Crystal  Space group  Case  Theory  Remark  Formation energy E<sub>f</sub> [eV]
ScGa<sub>3</sub>Al<sub>2</sub>N<sub>6</sub>  P3m1, no. 156  neutral Al-site vacancy (V<sub>Al</sub>) (site 2 of 2), 36-site supercell, all Δμ = 0 relative to the elemental phases  SevenNet-l3i5 (machine-learned potential)  -  8.74
SiGe5N8  Pm  neutral Ge vacancy (site 3 of 5), 28-atom cell, from the pure elements  DFT (PBEsol)  doubtful: the cell isn't fully relaxed  9.42
HfZrSi<sub>2</sub>O<sub>8</sub>  I-4m2, no. 119  neutral Si-site vacancy (V<sub>Si</sub>) (site 1 of 2), 36-site supercell, all Δμ = 0 relative to the elemental phases  WC  doubtful: it includes the strain energy of another functional's geometry  14.81
Sc<sub>2</sub>GaAlO<sub>6</sub>  R3, no. 146  neutral Al-site vacancy (V<sub>Al</sub>), 40-site supercell, all Δμ = 0 relative to the elemental phases  DFT (PBEsol)  -  12.56